DFT results

When AgGaO2 (Pna21) is calculated with r2SCAN meta-GGA, the median energy of optical transitions is 6.702 eV.
We ran rigid-ion Morse (force field) on rutile SnO2 (+3% biaxial strain parallel to (100), zero out-of-plane strain) and found that its energy difference ΔE with respect to the unstrained lattice is 30.86 meV atom⁻¹ and its direction-averaged in-plane stress σip (positive for tension) is 12.85 GPa.
When C2ZnN2 (#122) is calculated with rVV10 (remark: doubtful: it relaxed to a cell whose proportions differ from the given one's by over 8%), the calculated smallest valence-to-conduction band gap at the same k-point is 5.357 eV.
When ScNi2Pt2Au (#44) (+1.6% (001) biaxial strain) is calculated with r2SCAN meta-GGA, the longest Sc–neighbour distance in the first coordination sphere is 3.145 angstrom and the strain component in the direction normal to (001) is -1.619 %.
When La6Al2NO (#225) (-3% (110) biaxial strain) is calculated with r2SCAN meta-GGA, the calculated density is 6.107 g/cm³, the mean nearest-neighbour distance is 2.675 angstrom, the shortest O–neighbor distance in the first coordination shell is 2.467 angstrom, the longest O–neighbour distance in the first coordination sphere is 2.542 angstrom and the strain component in the direction normal to (110) is 2.142 %.
When ordered CsHgBrI1.5Cl0.5 (#6) (+0.8% [001] uniaxial strain) is calculated with evGW0@r2SCAN, the calculated smallest valence-to-conduction band gap at the same k-point is 4.331 eV.
When Ca2SiTe4 (#65) is calculated with DFT-LDA, the calculated energy gap is 0.00 eV.
When Rb2LiAuH6 (#139) (+1% [100] uniaxial strain) is calculated with PBEsol+D3 (remark: doubtful), the effective mass of electrons is 0.89 m_0.
When Mn2Co4SiGe (P4/mmm) is calculated with MS0 (remark: doubtful: it includes the strain energy of another functional's geometry), the formation enthalpy is -0.52 eV atom⁻¹.
When Ti2Co3Ag2 (#160) is calculated with EAM (force field), the lowest ω_opt(Γ) (< 0 if imaginary) is 47.76 cm-1.
When HfTi2Si3 (#5) is calculated with HSE06 hybrid DFT, the calculated energy gap is 0.00 eV.
When TlAlF6 (#148) is calculated with DFT-LDA, the calculated smallest valence-to-conduction band gap at the same k-point is 3.296 eV.